Relaxed structures from a DFT study of perovskite BaZrO3 with 1 La for Ba and 1 K for Ba in 8 formula units; lowest arrangement found, stress-free

They can include metastable forms, forms that only their symmetry keeps from distorting, and reference structures, such as a clean host or a free molecule. Many lattices were held, and may come from another functional. Learned potentials proposed many of the starting structures, and made any amorphous part.

A crystal, started in the perovskite structure (Ba6KLaZr8O24), loosely relaxed in PBEsol with the lattice free:
{"group": "Amm2", "cell": {"a": 8.294, "b": 11.757, "c": 11.799}, "sites": [["Ba", "2a", 0, 0, 0.0012], ["Ba", "2a", 0, 0, 0.4993], ["Ba", "4d", 0, 0.2454, 0.2483], ["Ba", "4e", 0.5, 0.2497, 0.7496], ["K", "2b", 0.5, 0, 0.5026], ["La", "2b", 0.5, 0, 0.9876], ["O", "2a", 0, 0, 0.2718], ["O", "2a", 0, 0, 0.7709], ["O", "2b", 0.5, 0, 0.2061], ["O", "2b", 0.5, 0, 0.7408], ["O", "4d", 0, 0.2493, 0.9784], ["O", "4e", 0.5, 0.2308, 0.0229], ["O", "8f", 0.2233, 0.1242, 0.125], ["O", "8f", 0.2318, 0.1288, 0.6291], ["O", "8f", 0.2714, 0.1286, 0.3722], ["O", "8f", 0.2821, 0.1174, 0.8829], ["Zr", "4c", 0.2508, 0, 0.7485], ["Zr", "4c", 0.2526, 0, 0.2492], ["Zr", "8f", 0.2519, 0.2499, 0.5002]]}

A crystal, started in the perovskite structure (Ba6KLaZr8O24), loosely relaxed in PBEsol with the lattice free:
{"group": "Pm", "cell": {"a": 8.306, "b": 8.291, "c": 8.348, "beta": 90.09}, "sites": [["Ba", "1a", 0.4983, 0, 0.4984], ["Ba", "1a", 0.9984, 0, 0.0027], ["Ba", "1a", 0.999, 0, 0.4927], ["Ba", "1b", 0.5022, 0.5, 0.5084], ["Ba", "1b", 0.5036, 0.5, 0.9973], ["Ba", "1b", 0.9947, 0.5, 0.001], ["K", "1b", 0.9983, 0.5, 0.4997], ["La", "1a", 0.4837, 0, 0.9983], ["O", "1a", 0.2253, 0, 0.2613], ["O", "1a", 0.2935, 0, 0.7538], ["O", "1a", 0.7034, 0, 0.7873], ["O", "1a", 0.7777, 0, 0.236], ["O", "1b", 0.2288, 0.5, 0.7732], ["O", "1b", 0.2843, 0.5, 0.2356], ["O", "1b", 0.7137, 0.5, 0.2632], ["O", "1b", 0.769, 0.5, 0.7434], ["O", "2c", 0.0007, 0.214, 0.7487], ["O", "2c", 0.0017, 0.2704, 0.2436], ["O", "2c", 0.2604, 0.2228, 0.9995], ["O", "2c", 0.2648, 0.2531, 0.4998], ["O", "2c", 0.5004, 0.2759, 0.7557], ["O", "2c", 0.5012, 0.2049, 0.2272], ["O", "2c", 0.7412, 0.2285, 0.5005], ["O", "2c", 0.7549, 0.2657, 0.0005], ["Zr", "2c", 0.2486, 0.2507, 0.7487], ["Zr", "2c", 0.2499, 0.251, 0.2506], ["Zr", "2c", 0.7499, 0.2497, 0.7505], ["Zr", "2c", 0.75, 0.2501, 0.2501]]}

A crystal, started in the perovskite structure (Ba6KLaZr8O24), relaxed in PBEsol with the lattice free:
{"group": "P-4m2", "cell": {"a": 8.286, "c": 8.368}, "sites": [["Ba", "1c", 0.5, 0.5, 0.5], ["Ba", "1d", 0, 0, 0.5], ["Ba", "2g", 0, 0.5, 0.5057], ["Ba", "2g", 0, 0.5, 0.9964], ["K", "1b", 0.5, 0.5, 0], ["La", "1a", 0, 0, 0], ["O", "4h", 0.2311, 0.2311, 0], ["O", "4i", 0.2485, 0.2485, 0.5], ["O", "4j", 0, 0.2017, 0.24], ["O", "4j", 0, 0.2818, 0.747], ["O", "4k", 0.2127, 0.5, 0.25], ["O", "4k", 0.2747, 0.5, 0.7523], ["Zr", "8l", 0.2501, 0.2501, 0.2483]]}

A crystal, started in the perovskite structure (Ba6KLaZr8O24), relaxed in r2SCAN+rVV10 with the lattice free:
{"group": "P-4m2", "cell": {"a": 8.322, "c": 8.386}, "sites": [["Ba", "1c", 0.5, 0.5, 0.5], ["Ba", "1d", 0, 0, 0.5], ["Ba", "2g", 0, 0.5, 0.5045], ["Ba", "2g", 0, 0.5, 0.9967], ["K", "1b", 0.5, 0.5, 0], ["La", "1a", 0, 0, 0], ["O", "4h", 0.2308, 0.2308, 0], ["O", "4i", 0.2499, 0.2499, 0.5], ["O", "4j", 0, 0.2079, 0.2415], ["O", "4j", 0, 0.2762, 0.7467], ["O", "4k", 0.2175, 0.5, 0.2491], ["O", "4k", 0.2706, 0.5, 0.7538], ["Zr", "8l", 0.2503, 0.2504, 0.7517]]}

A crystal, started in the perovskite structure (Ba6KLaZr8O24), relaxed in LDA with the lattice free:
{"group": "P-4m2", "cell": {"a": 8.219, "c": 8.31}, "sites": [["Ba", "1c", 0.5, 0.5, 0.5], ["Ba", "1d", 0, 0, 0.5], ["Ba", "2g", 0, 0.5, 0.505], ["Ba", "2g", 0, 0.5, 0.9957], ["K", "1b", 0.5, 0.5, 0], ["La", "1a", 0, 0, 0], ["O", "4h", 0.2297, 0.2297, 0], ["O", "4i", 0.2493, 0.2493, 0.5], ["O", "4j", 0, 0.1999, 0.2408], ["O", "4j", 0, 0.284, 0.7459], ["O", "4k", 0.2106, 0.5, 0.2493], ["O", "4k", 0.2772, 0.5, 0.754], ["Zr", "8l", 0.25, 0.2502, 0.2483]]}
